When S at the Σ7 (0001) twist grain boundary in hcp Ru (substituting for Ru, 2.26 solute atoms per nm²) is calculated with r2SCAN meta-GGA (remark: the solute changed the boundary's structure), the minimum S-Ru distance is 2.29 Å, the Bader charge q_B of the S impurity is -0.57 e and the increase in normal expansion over the pure, solute-free grain boundary is -0.02 Å.